First-principles data

We ran PBEsol on the (100) surface of CaTi2WO8 [C2/m] (7.0 Å film) and found that its valence band maximum below the vacuum level is 7.16 eV. We ran sX-LDA on a (11-20) slab of CdCN2 [No. 166] (15.9 Å film) and found that its valence band maximum below the vacuum level is 5.64 eV. We ran r2SCAN on a (11-20) slab of Zn2HgMg2Se5 [No. 160] (4.1 Å film) and found that its valence band maximum below the vacuum level is 6.06 eV. When a (0 1 0) slab of MgCa5S6 [No. 12] (5.9 Å film) is calculated with LDA, the valence band maximum below the vacuum level is 4.21 eV. We ran PBEsol on a (1 0 0) slab of GaAs [No. 136] (6.9 Å film) and found that its valence band maximum below the vacuum level is 5.07 eV. When GaAs (F-43m) is measured, the ionisation energy is 5.66 eV (single crystal, (100) face, S-passivated surface, not clean, UPS). When a (1 1 0) slab of OsK2Br6 [No. 12] (17.6 Å film) is calculated with mBEEF, the valence band maximum below the vacuum level is 5.71 eV. We ran HSE06 on a (0 1 0) slab of Bi4SeTe5 [No. 12] (4.3 Å film) and found that its valence band maximum below the vacuum level is 5.19 eV. We ran r2SCAN+D3(BJ) on a 2D form of SiP [No. 160] (1 layer) and found that its valence band maximum below the vacuum level is 6.18 eV. When a sheet of LaI3 [Cmcm] (3 layers) is calculated with TASK, the valence band maximum below the vacuum level is 6.31 eV. When a (10-10) slab of AgRbF2 [No. 166] (7.1 Å film) is calculated with TASK, the valence band maximum below the vacuum level is 4.92 eV. When a (0 1 0) slab of HgCd2S3 [No. 36] (3.6 Å film) is calculated with HSE06, the valence band maximum below the vacuum level is 6.18 eV. We ran r2SCAN on a (11-20) slab of AlInAsSb [No. 160] (4.3 Å film) and found that its valence band maximum below the vacuum level is 5.39 eV. When a sheet of Sc2O2ClBr is calculated with PBEsol (remark: doubtful), the valence band maximum below the vacuum level is 7.39 eV. When the (11-20) surface of MgPbSSe [P-6m2] (9.9 Å film) is calculated with PBEsol, the valence band maximum below the vacuum level is 5.07 eV. We ran HSE06 on a (11-20) slab of Zn2Cd2MgSe5 [No. 160] (6.2 Å film) and found that its valence band maximum below the vacuum level is 6.28 eV. We ran PBEsol on the (100) surface of BaAg2SiS2Te2 [C2] (17.8 Å film) (remark: doubtful: the cells may differ in a second way, such as a distortion that only some of them made, so their differences needn't come from the stated change) and found that its valence band maximum below the vacuum level is 5.04 eV. When a sheet of ScBr3 [R-3] (2 layers) is calculated with r2SCAN+D3(BJ), the valence band maximum below the vacuum level is 7.58 eV. We ran PBEsol on a (0 0 1) slab of SnAgBa [No. 198] (7.3 Å film) and found that its valence band maximum below the vacuum level is 2.55 eV. We ran LDA on a (0 0 1) slab of CaBa2S3 [No. 71] (13.0 Å film) and found that its valence band maximum below the vacuum level is 3.26 eV. We ran HSEsol on a (0 0 1) slab of CdSe [No. 136] (4.3 Å film) and found that its valence band maximum below the vacuum level is 6.60 eV. Measurements on CdSe (wurtzite, P63mc) find an ionisation energy of 6.5 eV. We ran HSE06 on a (1 1 0) slab of SnZrTe4 [No. 74] (8.4 Å film) (remark: doubtful: this k-mesh is coarse for a metal) and found that its valence band maximum below the vacuum level is 5.72 eV. When a 2D form of Mg2BrI3 [No. 6] (2 layers) is calculated with r2SCAN+D3(BJ), the valence band maximum below the vacuum level is 6.65 eV. We ran r2SCAN on a (0 0 1) slab of barite (BaSO4) (7.1 Å film) and found that its valence band maximum below the vacuum level is 7.00 eV. We ran LDA on a (0 1 0) slab of ZnCdMgTe3 [No. 44] (11.2 Å film) and found that its valence band maximum below the vacuum level is 5.53 eV. When a (0 1 0) slab of AcCN2F [No. 11] (8.2 Å film) is calculated with r2SCAN, the valence band maximum below the vacuum level is 4.85 eV. We ran r2SCAN on a (1 1 0) slab of Cs3Te2Se2 [No. 2] (8.8 Å film) and found that its valence band maximum below the vacuum level is 3.33 eV. We ran r2SCAN+D3(BJ)-ATM on a 2D form of AsP and found that its valence band maximum below the vacuum level is 6.02 eV. When a 2D form of TiCl2 [No. 12] (1 layer) is calculated with r2SCAN+D3(BJ), the valence band maximum below the vacuum level is 4.82 eV. We ran HSE06 on a (1 1 0) slab of TlKCl2 [No. 225] (5.3 Å film) and found that its valence band maximum below the vacuum level is 6.35 eV. When an antimony-for-phosphorus substitution (Sb_{P}) in a sheet of YPSe4 (1 in 6) is calculated with PBEsol, the valence band maximum below the vacuum level is 5.96 eV. We ran r2SCAN on a (0 1 0) slab of Ca3SiO4Br2 [No. 2] (14.6 Å film) and found that its valence band maximum below the vacuum level is 6.18 eV. We ran r2SCAN+D3(BJ) on a sheet of ZnSbI [Cmcm] (2 layers) and found that its valence band maximum below the vacuum level is 4.97 eV.